DFT results

* free-standing (100) slab of tetragonal (P42/nmc) HfO2 with 5 cation layers, indices based on a 3.6 × 3.6 × 5.2 Å unit cell, bare surfaces: one-shot HSE06 on r²SCAN+rVV10 orbitals and geometries (remark: not checked against measurements; the k-mesh can miss a band edge) electron affinity (EA) based on the bulk conduction band edge, averaged over the top and bottom surfaces 0.55 eV
* free-standing (011) slab of monoclinic (P21/c) ZrO2 with 8 cation layers, clean film held at +3% biaxial lattice strain: r²SCAN+rVV10 (remark: not checked against measurements; the k-mesh can miss a band edge) electron affinity (EA) based on the bulk conduction band edge, averaged over the top and bottom surfaces 2.03 eV
* free-standing (-101) slab of monoclinic (P21/c) Hf0.5Zr0.5O2 with 8 cation layers, alternating Hf/Zr layers, 1 substitution(s) of 2 Cl for one O per 35 Å² cell on each side: r²SCAN+rVV10 (remark: not checked against measurements; the k-mesh can miss a band edge) electron affinity (EA) based on the bulk conduction band edge, averaged over the top and bottom surfaces 4.72 eV